First-principles data

When Sn2Rb2S3 (space group I2_13, no. 199) is calculated with r2SCAN+rVV10, the calculated energy band gap is 1.25 eV.
When Co2MnSc (space group Fm-3m, no. 225) is calculated with r2SCAN, quasi-harmonic to first order, the average linear CTE at 300 K (r2SCAN) is 13.8 ×10⁻⁶ K⁻¹, the r²SCAN mean coefficient of linear thermal expansion (CLTE) between 300 and 1000 K is 15.4 ×10⁻⁶ K⁻¹, the r2SCAN-calculated mean Grüneisen constant at 300 K is 1.85 and the constant-volume thermal pressure coefficient at 300 K from the r2SCAN functional is 5.40 MPa/K.
When Ag2CdSiTe4 (space group Pmn21) is calculated with DFT-HSE06, the calculated energy band gap is 1.16 eV.
We ran Ziman's formula (on r2SCAN's electron-phonon coupling, with PBEsol's spin-orbit correction) on BiY3Te2 (space group Immm, no. 71) (spin-orbit: if heavy) and found that its r2SCAN phonon-limited temperature coefficient of resistivity α at 300 K with any correction for spin-orbit coupling is 0.345 % per K.
We ran DFT-r2SCAN on VNbTiO6 (space group Cm, no. 8) and found that its density ρ is 4.90 g/cc, its energy relative to the most stable decomposition products is 2 meV atom⁻¹ and its crystal binding energy relative to isolated atoms is 6.62 eV/atom.
When Zn2SnGeP4 (space group I-4) is calculated with DFT-r2SCAN, the shear modulus G is 49 GPa and the elastic modulus (E) is 121 GPa.
We ran Boltzmann equation in PET-MAD, on a structure that the potential relaxed and DFT didn't on ordered CsAgMg0.5Hg0.5Te2 (space group P4_2/mcm, no. 132) (temperature: 300) and found that its mean ratio of phonon linewidth to phonon frequency at 300 K from the Boltzmann equation with MLIP force constants is 13.99 %.
We ran DFT-r2SCAN on the (0001) face of TmSiO (space group R-3m, no. 166) and found that its surface energy γ is 1.10 J m-2.
When the (310) face of Ga2Zn9Na (space group I4_1/amd, no. 141) is calculated with DFT-r2SCAN, the surface energy γ is 0.73 J m-2.
When the (2-10) face of Al4Ga2Ru9Fe2Ta (space group P-1, no. 2) is calculated with DFT-r2SCAN, the surface energy γ is 2.73 J m-2.
We ran r2SCAN+U on Ga2Fe4SrBa5Si3O21 (space group P2, no. 3) and found that its largest atomic magnetic moment is 3.70 μ_B, its saturation magnetization is 0.00 T and its energy gain of the FM state over the most stable alternative spin configuration is -117 meV per magnetic atom.
When Os3WB8 (space group P6_3/mmc, no. 194) is calculated with DFT-r2SCAN, the magnetic moment is 0.00 μB/atom.
When the (114) face of Ta4O (space group I4/mmm, no. 139) is calculated with DFT-PBEsol, the work function Φ is 3.86 eV.
When the (010) face of MoLiOCl2F3 (space group C2/m, no. 12) is calculated with r2SCAN+rVV10 (remark: may be polar), the surface energy γ is 0.34 J m-2.
We ran HSEsol on ordered TcGa0.5Al0.5Ge0.5Si0.5 (space group P4mm, no. 99) and found that its ε_inf is 16.95, its minimum optical phonon frequency at q = 0 is 147 cm⁻¹ and its wavenumber of the highest vibrational mode at the Brillouin zone center with TO–LO splitting is 454 cm⁻¹.
We ran DFT-r2SCAN on RhRu4FeSc4 (space group P4/m, no. 83) and found that its magnetic moment is 0.00 μB/atom.
When InGa2N3 (space group Pna21) is calculated with Boltzmann equation in r2SCAN+rVV10, the off-diagonal share of the lattice thermal conductivity at 300 K from r2SCAN Boltzmann transport is 0.28 %, the lattice thermal conductivity anisotropy ratio κ_max/κ_min at 300 K (BTE, r2SCAN) is 1.22, the worst-direction phonon thermal conductivity kph at 300 K (Boltzmann transport, r2SCAN) is 55.83 W/(m K), the average phonon linewidth-to-frequency ratio at 300 K from the Boltzmann transport equation with r2SCAN is 0.23 % and the isotropically averaged lattice contribution to the thermal conductivity at 300 K (vdW-corrected r2SCAN) is 60.4 W/(m K).
We ran DFT-r2SCAN on the (001) face of Ag4Ca3I10 (space group C2/m, no. 12) and found that its surface energy γ is 0.03 J m-2.
We ran DFT-r2SCAN on PtZnAg2O4 (space group P-31m, no. 162) (temperature: 300, grain: 50) and found that its c-axis lattice thermal conductivity at 300 K from the Boltzmann transport equation with r2SCAN is 10.28 W/(m K) and its r2SCAN lattice thermal conductivity for 50 nm grains normalized to the bulk value at 300 K is 45 %.
When Bi6Ba5O18 (space group R-3, no. 148) is calculated with DFT-r2SCAN, the density ρ is 7.91 g/cc, the energy relative to the most stable decomposition products is 100 meV atom⁻¹ and the crystal binding energy relative to isolated atoms is 4.33 eV/atom.
We ran DFT-r2SCAN on ZnBi2O6 (space group P4_2/mnm, no. 136) and found that its formation energy from the elements is -1.05 eV/atom.
We ran DFT-r2SCAN on the (101) surface of Zr2TiGeO8 (space group I-42m) and found that its surface energy γ is 1.28 J m-2.
When wurtzite-derived manganese germanium nitride is calculated with DFT-r2SCAN, the magnetic moment is 0.00 μB/atom.
When Mo2NaO6 (space group P4/n, no. 85) is calculated with r2SCAN+U, the density ρ is 4.64 g/cc, the energy relative to the most stable decomposition products is 58 meV atom⁻¹ and the electronic DOS g(EF) is 0.12 per eV per atom.